DFT results

[r2SCAN meta-GGA] ordered In0.2Ga0.8P0.8Sb0.2 (space group #160) (remark: doubtful: the gap is so narrow that the bands may be inverted): electron effective mass m* = 0.16 m₀